First-principles data

Br5GaH2 [P1] by r2SCAN+rVV10 → electron effective mass m* 0.87 m_e
CrO8V3Zn2 [R-3] by r2SCAN+U → magnetization M 0.21 μ_B/atom